Simulation summary

MnRhIr2 (I4/mmm, tetragonal); r2SCAN; nearest neighbours (Ir–Ir) 2.69 Å; nearest neighbours (Mn–Rh) 2.69 Å
MnPd2Cu3 (Fddd); r2SCAN; nearest neighbours (Cu–Cu) 2.52 Å; nearest neighbours (Mn–Pd) 2.62 Å; nearest neighbours (Pd–Cu) 2.62 Å
CsAuF3 (C2/m, monoclinic); r2SCAN; nearest neighbours (Au–F) 1.96 Å; nearest neighbours (Cs–F) 3.00 Å
monazite-type NdAsO4; r2SCAN; nearest neighbours (As–O) 1.68 Å; nearest neighbours (Nd–O) 2.44 Å
Ag3PuF8 (C2/m, monoclinic); r2SCAN; nearest neighbours (Pu–F) 2.22 Å; nearest neighbours (Ag–F) 2.26 Å
NaPbCu2Br6 (C2/c); r2SCAN+U+rVV10; nearest neighbours (Cu–Br) 2.38 Å; nearest neighbours (Na–Br) 2.90 Å; nearest neighbours (Pb–Br) 2.94 Å
CeZn3 (Pnma, orthorhombic); r2SCAN; nearest neighbours (Zn–Zn) 2.49 Å; nearest neighbours (Ce–Zn) 3.06 Å
La2Fe2In (Immm, orthorhombic); r2SCAN; nearest neighbours (Fe–Fe) 2.50 Å; nearest neighbours (Fe–In) 2.77 Å; nearest neighbours (La–Fe) 3.18 Å
CrNi14Rh (Amm2, orthorhombic); r2SCAN; nearest neighbours (Ni–Ni) 2.45 Å; nearest neighbours (Cr–Ni) 2.48 Å; nearest neighbours (Cr–Rh) 2.48 Å
La3YbCu2O8 (P4mm, tetragonal); r2SCAN+U; nearest neighbours (Cu–O) 1.97 Å; nearest neighbours (Yb–O) 2.26 Å; nearest neighbours (La–O) 2.36 Å
Hf5P6 (C2/m, monoclinic); r2SCAN; nearest neighbours (Hf–P) 2.59 Å
Zr2CoZn (P4/mmm, tetragonal); r2SCAN; nearest neighbours (Zr–Co) 2.79 Å; nearest neighbours (Zr–Zn) 2.87 Å
KYMo2O8 (Pbcn, orthorhombic); r2SCAN; nearest neighbours (Mo–O) 1.72 Å; nearest neighbours (Y–O) 2.29 Å; nearest neighbours (K–O) 2.71 Å
Sc4MgFe (F-43m, cubic); r2SCAN; nearest neighbours (Sc–Fe) 2.60 Å; nearest neighbours (Mg–Mg) 2.96 Å; nearest neighbours (Sc–Mg) 3.07 Å
Sc5Co2As (I4/mcm, tetragonal); r2SCAN; nearest neighbours (Co–Co) 2.25 Å; nearest neighbours (Sc–Co) 2.67 Å; nearest neighbours (Sc–As) 2.87 Å
Zr3Ag4 (I4/mmm); r2SCAN; nearest neighbours (Ag–Ag) 2.87 Å; nearest neighbours (Zr–Ag) 2.94 Å
Cs5As2Br2 (Cmce, orthorhombic); r2SCAN+rVV10; nearest neighbours (As–As) 2.40 Å; nearest neighbours (Cs–Br) 3.56 Å; nearest neighbours (Cs–As) 3.65 Å
Hf4Ir3Cu (I4/mmm, tetragonal); r2SCAN; nearest neighbours (Hf–Ir) 2.71 Å; nearest neighbours (Hf–Cu) 2.82 Å
KNb(PO4)2 (C2/c, monoclinic); r2SCAN; nearest neighbours (P–O) 1.47 Å; nearest neighbours (Nb–O) 1.97 Å; nearest neighbours (K–O) 2.52 Å
Ag2AuInBr6 (R3); r2SCAN+rVV10; nearest neighbours (Au–Br) 2.57 Å; nearest neighbours (Ag–Br) 2.64 Å; nearest neighbours (In–Br) 2.68 Å
Ba3PdGa3 (Cmcm, orthorhombic); r2SCAN; nearest neighbours (Ga–Ga) 2.48 Å; nearest neighbours (Pd–Ga) 2.74 Å; nearest neighbours (Ba–Pd) 3.08 Å; nearest neighbours (Ba–Ga) 3.41 Å
CrRh4 (I4/m); r2SCAN; nearest neighbours (Cr–Rh) 2.67 Å
VO(PO4) (P4/nmm, tetragonal); r2SCAN+rVV10; nearest neighbours (P–O) 1.54 Å; nearest neighbours (V–O) 1.57 Å
Sc2HfTe4 (C2/m, monoclinic); r2SCAN+rVV10; nearest neighbours (Hf–Te) 2.87 Å; nearest neighbours (Sc–Te) 2.88 Å
Rb3Ca2H4F3 (Immm, orthorhombic); r2SCAN; nearest neighbours (Ca–F) 2.23 Å; nearest neighbours (Ca–H) 2.23 Å; nearest neighbours (Rb–H) 2.90 Å; nearest neighbours (Rb–F) 3.11 Å
Cs2ZrI6 (Fm-3m, cubic); r2SCAN+rVV10; nearest neighbours (Zr–I) 2.86 Å; nearest neighbours (Cs–I) 4.10 Å
LaIrIn4 (Cmcm, orthorhombic); r2SCAN; nearest neighbours (Ir–In) 2.66 Å; nearest neighbours (In–In) 2.96 Å; nearest neighbours (La–In) 3.32 Å
Sr5Si2I2 (Cmce); r2SCAN+rVV10; nearest neighbours (Sr–Si) 3.06 Å; nearest neighbours (Sr–I) 3.45 Å
CaIn2S4 (Cmcm, orthorhombic); r2SCAN; nearest neighbours (In–S) 2.52 Å; nearest neighbours (Ca–S) 2.76 Å
La3SbSe2 (Immm, orthorhombic); r2SCAN+rVV10; nearest neighbours (La–Se) 3.08 Å; nearest neighbours (La–Sb) 3.13 Å
Cu12GaSi3 (P4/mmm, tetragonal); r2SCAN; nearest neighbours (Cu–Si) 2.52 Å; nearest neighbours (Cu–Cu) 2.53 Å; nearest neighbours (Cu–Ga) 2.55 Å
VMo5 (Cmmm, orthorhombic); r2SCAN; nearest neighbours (Mo–Mo) 2.69 Å; nearest neighbours (V–Mo) 2.69 Å